PET-OMAD-S (machine-learned potential) run on Ag2AlBaMg (space group C2) finished: isotropic aggregate VS = 1.512 km s⁻¹, elastic Debye temperature θD = 175.4 K
MACE-MPA-0 (machine-learned potential) run on NiO4Sr3 (space group Pm-3m) (remark: not the ground state) finished: shear modulus (VRH average) = 61.73 GPa, VRH-averaged elastic modulus E = 149.6 GPa, elastic stiffness coefficient c11 = 179.9 GPa, elastic stiffness coefficient c12 = 39.78 GPa, elastic stiffness coefficient c44 = 56.71 GPa, Hill-averaged Poisson ratio = 0.212